According to harmonic transition-state theory on r2SCAN+rVV10//rev-vdW-DF2, the reaction Ir(MeCp)(cod)* + O* → Ir(MeCp)* + cyclo[CH(O)CH2CH2CHCHCH2CH2CH]* on Ir(111) precovered with 5.0 O per nm² (1.61 nm² cell, cod: 1,5-cyclooctadiene) (remark: the same calculation in rev-vdW-DF2 missed its lab check on clean surfaces' barriers; DFT didn't follow the whole path; may be too fast, as any rise to the separated fragments isn't counted) has a log10 of the forward rate constant in site⁻¹ s⁻¹ at 200 °C and unit coverages of -11.0, a log10 of the forward rate constant in site⁻¹ s⁻¹ at 300 °C and unit coverages of -6.5 and a log10 of the forward rate constant in site⁻¹ s⁻¹ at 400 °C and unit coverages of -3.3.